Simulation summary

Sn2SiGe3 (Pmm2, orthorhombic), N incorporated on the Ge sublattice (next to 2 Ge and 2 Si), site fraction 1/12 by r2SCAN (remark: doubtful) -> substitution energy E_sub 1.76 eV
AgMg2BaGe (I4mm, tetragonal), Sn incorporated on the Ge sublattice, site fraction 1/5 by PBEsol -> substitution energy E_sub 0.02 eV
skippenite (Bi2Se2Te) (R-3m, rhombohedral), Ge incorporated on the Te sublattice, site fraction 1/7 by r²SCAN+D3(BJ) -> substitution energy E_sub 2.67 eV
Sb4O5Cl2 (P2_1/c, monoclinic), F incorporated on the Cl sublattice, site fraction 1/8 by PBEsol -> substitution energy E_sub -1.50 eV